DFT results

| compound | system | method | remark | result |
|---|---|---|---|---|
| amorphous Si2N2O surface bearing 1.7 NH2 groups, 3.4 OH groups and 3.4 NH groups per square nanometer | etch step (*O)Si(OH)3 + H2O(g) + H2O(g) → *OH + H2O(g) + Si(OH)4(g) (H2O breaking the last Si-O back bond, with a second H2O as the proton's relay; once the site has reacted with 2 H2O), reaction site: Si, initial bonds to O: 1.62, 1.62, 1.63 and 1.63 Å, bond broken: 1.62 Å, cell area: 1.18 nm² | RPBE//r2SCAN+rVV10 | not checked against measurements; one patch of a glass that a learned potential made; one site of one small amorphous model; the surface is metastable, as it has a lower form | co-adsorption energy of both molecules before reaction (negative if bound) -0.44 eV |
| β-Si3N4(10-10) with 4.5 NH2 and 4.5 NH per nm² | etch step (*N)3Si(NH2) + HF(g) + HF(g) → (*N)3SiF + HF(g) + NH3(g) (HF replacing NH2, with a second HF as the proton's relay), 1.32 nm² cell | RPBE//r2SCAN+rVV10 | not checked against measurements; a proton is already shared or passed in the adsorbed state | co-adsorption energy of both molecules before reaction (negative if bound) -1.27 eV |
| amorphous SiO2 with 4.1 F per nm² | etch step (*O)SiF3 + HF(g) + HF(g) → *OH + HF(g) + SiF4(g) (HF breaking the last Si-O back bond, with a second HF as the proton's relay; once the site has reacted with 2 HF), at the Si that starts bonded to F at 1.56, F at 1.57, F at 1.57 and O at 1.60 Å, whose 1.60 Å bond breaks, 1.45 nm² cell | RPBE//r2SCAN+rVV10 | not checked against measurements; one patch of a glass that a learned potential made; one site of one small amorphous model; the surface is metastable, as it has a lower form | co-adsorption energy of both molecules before reaction (negative if bound) -0.64 eV; reaction energy (from the separated reactants to the separated products) -0.61 eV; reaction energy (from the separated reactants to the adsorbed products, before desorption) 0.12 eV; desorption energy of both gaseous products -0.74 eV |